Computed values

1. amorphous Al2O3 with 7.2 OH per 100 Å² of surface, reaction WF6 → WF5* + F*, cell footprint 1.11 nm²: r2SCAN+rVV10 (remark: not checked against measurements; one patch of a glass that a learned potential made; other bonds change too; the slab has a lower form) reaction energy from the separated reactants to the adsorbed products -1.61 eV
2. H loss from BH2N(C(CH3)(NCH3))(CH3)* to give BHN(C(CH3)(NCH3))(CH3)* + H* on the Co(0001) facet: rev-vdW-DF2 length of the breaking B-H bond in the transition state 1.86 Å, ν_imag of the transition state (magnitude, slab frozen) 657 cm⁻¹, net adsorbate charge at the transition state from Bader analysis -0.68 e, zero-point energy correction to the forward activation energy -0.14 eV
3. gaseous SiHF2I, name: difluoroiodosilane: binary-encounter-Bethe (BEB) theory on Hartree-Fock orbitals with an ωB97M-V threshold (remark: not checked against measurements) σ_ion (total, electron impact, 12 eV) 0.606 Å², σ_ion (total, electron impact, 15 eV) 1.82 Å², σ_ion (total, electron impact, 20 eV) 3.65 Å², σ_ion (total, electron impact, 30 eV) 6.51 Å², σ_ion (total, electron impact, 50 eV) 8.75 Å², σ_ion (total, electron impact, 70 eV) 9.22 Å²
4. Ru(C2H5)(CO)/Ru(10-11) adsorption system: rev-vdW-DF2 shortest bond from adsorbate Ru to surface Ru 2.52 Å, nearest-neighbour C_ads–Ru_surf distance 2.19 Å, nearest-neighbour O_ads–Ru_surf distance 2.19 Å, longest Ru-C bond length in the adsorbate 2.34 Å, intra-adsorbate C–C bond length 1.49 Å, d(Ru–H) in the adsorbate 1.89 Å
5. YAl3N4 in Cm, interstitial Na, an ordered alloy, with the pure elements as reservoirs: hybrid DFT (HSE06) (remark: a lower state may be missing; not checked against measurements) formation energy with the Fermi level at midgap 0.88 eV, thermodynamically stable charge state at EF = E_VBM + Eg/2 1 e, E_f(q = +1, EF = E_VBM) -0.99 eV
6. a-InGaZnO4 at a low density of 4.75 g/cm³, In atom (bonded to 4 O; 3.60 Å from the defect) at an O vacancy (charge 0; the missing O was bonded to 1 In, 1 Ga and 2 Zn; nearest metals Zn at 2.1 Å, Ga at 2.2 Å, In at 2.3 Å, Zn at 2.4 Å and Zn at 3.0 Å): LAK on r2SCAN geometries (remark: such values missed their lab check, which had only other elements; a learned potential made the glass) indium-115 quadrupolar coupling C_Q -315 MHz
7. hydroxylated β-Ga2O3(010), with 5.8 terminal OH and 5.8 bridging OH per nm², etch step HCl(g) → Cl (on 1 Ga) + H (on 1 OH) (HCl splitting its H-Cl bond, starting over Ga and O), computational cell spanning 1.37 nm² in the surface plane: r2SCAN+rVV10 (remark: not checked against measurements; no saddle was found; the barrier from the intact adsorbed state is unknown) activation energy relative to the start of the reaction path 0.00 eV
8. In/F co-substituted anatase TiO2 with 1 In on the Ti sublattice and 1 F on the O sublattice per 8 f.u., lowest arrangement found, stress-free, space group Cmm2, the ideal anatase cell's axes a ≤ b: r2SCAN+rVV10 (remark: not checked against measurements) unit-cell edge length a 3.782 Å, b 3.797 Å, c 9.919 Å, volume per formula unit 35.61 Å^3
9. P in place of one Ir atom 4.4 Å below the Ir(111) surface: BEEF-vdW on rescaled rev-vdW-DF2 geometries (remark: the same calculation in rev-vdW-DF2 missed its lab check on pure metals) energy change on replacing one iridium atom with phosphorus drawn from gaseous PH3 less 3/2 H2, the removed atom going to solid iridium 1.12 eV
10. the gas-phase dissociative ionization e⁻ + YCl3(NHMe2) → YCl3⁺ + HNMe2 + 2 e⁻: ωB97M-V//ωB97X-D3(BJ) (remark: not checked against measurements) thermochemical reaction threshold ΔE(0 K) 12.29 eV
11. β-Si3N4(0001) terminated with 6.0 NH2 and 6.0 NH groups per nm², reaction N-H* + SiMe3(NMe2) → N-SiMe2(NMe2)* + CH4 (first ligand exchange), cell cross-section 1.50 nm² parallel to the surface: r2SCAN+rVV10 R(H-C) in the transition-state geometry, new bond 1.64 Å, R(Si-N) in the transition-state geometry, new bond 1.89 Å, R(N-H) in the transition-state geometry, bond broken 1.14 Å, R(Si-C) in the transition-state geometry, bond broken 2.45 Å, lower bound on the imaginary mode frequency at the first-order saddle point 752 cm⁻¹
12. GaAs (F-43m) with Cd on 3.7% of the Ga sites (8.1×10²⁰ cm⁻³), periodic array of neutral dopants, at the undoped r2SCAN lattice, no spin-orbit coupling: HSE06 on r2SCAN geometries (remark: this method missed its lab check) computed doping-induced band gap change between the host-like band edges -0.126 eV
13. dissociative attachment of a free electron to SeO2(OH) (gas phase, products SeO(OH)⁻ and O): CCSD(T)//ωB97X-D3(BJ) (remark: not checked against measurements) thermochemical reaction threshold ΔE(0 K) 1.09 eV
14. non-crystalline In–Ga–Zn oxide with [In]:[Ga]:[Zn] = 3:1:1, Zn atom (bonded to 4 O; 3.29 Å from the defect) at an O vacancy (charge 0; the missing O was bonded to 1 In and 3 Zn; nearest metals In at 1.2 Å, Zn at 2.0 Å, Zn at 2.4 Å, Zn at 2.8 Å and Zn at 3.3 Å): DFT (r2SCAN) (remark: such values missed their lab check; a learned potential made the glass) ⁶⁷Zn quadrupolar coupling constant C_Q -17.8 MHz, electric-field-gradient (EFG) asymmetry η 0.43
15. half-monolayer (2×1) phase of O in triply coordinated sites on Mo(110), Mo atom (in C6H6Mo; bonded to 6 C, and to O and 3 Mo of the surface) of reacted Mo(C6H6)2 (split into C6H6Mo (on Mo and O) and C6H6 (with no bond to the surface)), at a coverage of 0.89/nm²: RPBE ΔSCF on r2SCAN+rVV10 geometries (remark: its lab check passed, but had no case like this; other products may be lower; less sure for a transition metal in a compound) Mo 3d5/2 core-level binding energy (CLBE, Fermi-level reference, aligned to one measured peak) 227.56 eV, XPS chemical shift of Mo 3d5/2 from the substrate component -0.33 eV
16. interstitial Ru in amorphous Ru70Ta30, initial guess: largest voids, structure relaxed, mean across sites: DFT (r2SCAN) (remark: a learned potential made the glass) Bader charge of Ru at the transition state of the easiest hop -0.47 e, Ru Bader volume in the transition state for the lowest-barrier migration hop 15.9 Å^3, magnetic moment on Ru at the transition state for the lowest-energy-barrier hop 0.0 Bohr magnetons, nearest-neighbour distance of Ru at the saddle point of the lowest-barrier hop 2.40 Å
17. regular O atom near the interface of amorphous SiO2 on β-Ga2O3(-201), 1.3 Å into the amorphous SiO2 from interface 2, total charge +1, reaction: among the atoms of O-H, a step that breaks Ga-O, Ga-O and O-H and forms O-H: r2SCAN + harmonic transition-state theory (remark: one path at one site in one model; a more direct path may be much lower; only H's modes are counted; no tunnelling; not checked against measurements) KIE (kH/kD) of the forward reaction at 125 °C 3.6, KIE (kH/kD) of the forward reaction at 400 °C 2.3
18. monoclinic ZrO2 in P2_1/c, iron at an interstitial site (Fe_i): r2SCAN with HSE06 band edges (remark: a lower state may be missing; less sure for a partly filled d or f shell; a charge may not be stable; the host's gap may be too narrow) (-/2-) defect level above the top of the valence band 5.17 eV, (-/2-) defect level below the bottom of the conduction band 0.03 eV
19. unbroken, regular Si-O bond in the vicinity of the a-SiO2-on-a-InGaZnO4 interface (model no. 2), 0.8 Å into the amorphous SiO2 from interface 2, total charge 0, reaction: Si-O + H2 → Si-H + H-O: HISS (remark: one path at one site in one model; an end point may not be fully relaxed; the path dips below its start; not checked against measurements) reaction energy 1.56 eV
20. amorphous-phase In2O3, O atom (bonded to 3 In; to 4 In without the defect; 1.78 Å from the defect) at an O vacancy (charge +2; the missing O was bonded to 4 In; nearest metals In at 2.1 Å, In at 2.2 Å, In at 2.9 Å, In at 3.0 Å and In at 3.9 Å): HSE06 on r2SCAN geometries (remark: such values missed their lab check; a learned potential made the glass) C_Q(¹⁷O) 6.22 MHz
21. single Cu-for-Rh substitution 3.3 Å deep in Si-terminated RhSi(011) (MnP prototype), b < a < c setting: r2SCAN+rVV10 on rescaled rev-vdW-DF2 geometries (remark: the same calculation in rev-vdW-DF2 missed its lab check on pure metals) ΔE_sub (Cu from Cu(s), Rh to Rh(s)) 1.58 eV
22. gas-phase reaction CH3CHCO → CH3CH + CO: ωB97M(2)//PBE0-D3(BJ) (remark: not checked against measurements) heat of reaction, ΔH, at 298 K 307.0 kJ/mol
23. gaseous RuCl2(CO)3: ωB97M-V//PBE0-D3(BJ) ground-state spin multiplicity (2S+1) 1
24. (10-11) twin boundary in WC-type MoP: DFT (r2SCAN) (remark: not checked against measurements) work of separation 3.20 J m-2
25. zinc-blende GaP in F-43m, Mo on Ga's site, charge -1, no free-carrier scattering, 1e20 defects/cm³: PBEsol (partly with r2SCAN force constants) + T-matrix and Boltzmann transport (remark: the same calculation in r2SCAN missed its lab check on dopants that give free carriers; the defect's scattering is probably a little low; from a small supercell, whose images affect the defect strongly) κph at T = 200 K 100 W m⁻¹ K⁻¹, κph at T = 400 K 48.7 W m⁻¹ K⁻¹, κph at T = 600 K 31.3 W m⁻¹ K⁻¹
26. rock salt Al0.67Sc0.33N with Ge on 18.8% of the cation sites and compensating vacancies on 6.25% of the cation sites, stress-free, one quasi-random Al20Sc16Ge9N48 cell: r2SCAN+rVV10 volume per cation site 19.24 Å^3
27. substitutional H at the Al site 2.5 Å below the Al/Sc-terminated Al3Sc(111) surface, H sits at the side of the vacancy, whose formation is included: RPBE on rescaled rev-vdW-DF2 geometries (remark: the same calculation in rev-vdW-DF2 missed its lab check on pure metals; metastable, as the impurity lies lower away from the site) substitution energy (H taken from gaseous ½ H2, Al returned to solid Al) 1.63 eV, ΔE_seg (this site minus the equivalent site at 4.9 Å depth) -0.01 eV
28. CoF* -> Co* + F* on Co/Si-terminated CoSi (100): harmonic transition-state theory on rev-vdW-DF2 (remark: this method missed its lab check on barriers; the saddle has no imaginary mode on a rigid slab) log10 k_fwd (s⁻¹) at 200 °C 8.0, log10 k_fwd (s⁻¹) at 300 °C 8.8, log10 k_fwd (s⁻¹) at 400 °C 9.5, log10 of the reverse rate coefficient in s⁻¹ per surface site at 300 °C, for unit coverages of the reacting species 8.5
29. vitreous MgAl2O4, reaction Mg-O + H2O → Mg-OH + H-O of one molecule with one Mg-O bond, at one 2.14 Å bond picked for a low product, with the attacked Mg bonded to 5 O, and the leaving O to 2 Al and 2 Mg at angles of 106°, 116° and 130° to the bond, before the molecule comes: r2SCAN+rVV10 (remark: a learned potential made the glass) net atomic charge on the attacked Mg (Bader) 1.69 e, net Bader charge on the departing O -1.68 e
30. the Al-terminated θ-CuAl2(110) / 4 atomic planes of Mo2N (fcc metal with ordered N in half of its octahedral holes)(001) / Al-terminated θ-CuAl2(110) junction, listed from the bottom up, matched at 5:6:5 surface cells, strained by up to 3.2%, each crystal's close-packed rows turned from the last one's by 16° then 16°: DFT (r2SCAN) (remark: an idealized interface; a lower structure may exist) Mo2N/CuAl2 interfacial spacing (CuAl2 on top) 2.02 Å, minimum N-Al distance at the interface between the Mo2N and the upper CuAl2 2.03 Å, minimum N-Cu distance at the interface between the Mo2N and the upper CuAl2 2.70 Å, minimum Mo-Al distance at the interface between the Mo2N and the upper CuAl2 2.58 Å, minimum Mo-Cu distance at the interface between the Mo2N and the upper CuAl2 2.65 Å
31. α-cristobalite SiO2(101) with 4.9 single silanols per nm², reaction O-TaCl4* + H → O-TaCl3* + HCl (ligand's removal by a hydrogen atom; following O-H* + TaCl5 → O-TaCl4* + HCl; the grafted Ta is bonded to one O and one OH of the surface), 1.63 nm² cell: transition-state theory on HSE06-D3(BJ)//r2SCAN+rVV10 (remark: not checked against measurements) log10 of the reaction rate per free site (s⁻¹) from the gas phase at 1 Torr and 100 °C 3.5, log10 of the reaction rate per free site (s⁻¹) from the gas phase at 1 Torr and 200 °C 3.9, log10 of the reaction rate per free site (s⁻¹) from the gas phase at 1 Torr and 300 °C 4.2, log10 of the reaction rate per free site (s⁻¹) from the gas phase at 1 Torr and 400 °C 4.4
32. ZnTe, hydrogen interstitial migration, path: the lowest for long-range travel, charge +1: DFT (r2SCAN) (remark: a rival form or path lies close; not checked against measurements) diffusion barrier at -1.5% volume change under isotropic (hydrostatic) strain 0.425 eV, diffusion barrier at +1.5% volume change under isotropic (hydrostatic) strain 0.494 eV, minimum hopping barrier among orientations at ε_biaxial = -2% in the (001) plane 0.375 eV, minimum hopping barrier among orientations at ε_biaxial = +2% in the (001) plane 0.481 eV, migration energy at -1% strain under uniaxial stress along [110], most favorable orientation 0.422 eV, migration energy at +1% strain under uniaxial stress along [110], most favorable orientation 0.471 eV